Formula, Case, Method, Remark, Result
InGaZnO4 (amorphous), "O atom (bonded to 3 In and 1 Ga; 3.25 Å from the defect) at an O vacancy holding one H (charge -1; as H on metal; the missing O was bonded to 1 In, 2 Ga and 1 Zn; nearest metals Zn at 1.8 Å, Ga at 2.2 Å, Ga at 2.4 Å, In at 2.5 Å and Ga at 2.9 Å)", DFT (r2SCAN), "such values missed their lab check; a learned potential made the glass; it may ionize in a larger cell; metals trap two of the electrons, and in HSE06 such forms are almost never as stable as charge +1; includes a lasting rearrangement of the glass", ¹⁷O C_Q 3.61 MHz; electric-field-gradient (EFG) asymmetry η 0.76
amorphous indium zinc oxide with an atomic In:Zn ratio of 1:1, "O atom (bonded to 2 In and 2 Zn at 2.04 to 2.12 Å), defect-free, melt-quenched sample 1", DFT (r2SCAN), such values missed their lab check; a learned potential made the glass, ¹⁷O C_Q -1.96 MHz; electric-field-gradient (EFG) asymmetry η 0.72
amorphous In-Ga-Zn-O (In:Ga:Zn = 2:2:1), "O atom (bonded to 1 In, 1 Ga and 1 Zn; 3.16 Å from the defect) at interstitial H (charge +1; as a hydroxyl; nearest metals Zn at 2.4 Å, Zn at 2.4 Å, In at 2.7 Å, In at 3.4 Å and Ga at 3.5 Å)", DFT (r2SCAN), such values missed their lab check; a learned potential made the glass, ¹⁷O C_Q 6.03 MHz; electric-field-gradient (EFG) asymmetry η 0.43
amorphous In-Ga-Zn oxide (In:Ga:Zn = 2:1:1), "O atom (bonded to 4 In at 2.10 to 2.33 Å), defect-free, quenched sample 3", LAK on r2SCAN geometries, such values missed their lab check; a learned potential made the glass, ¹⁷O C_Q 2.37 MHz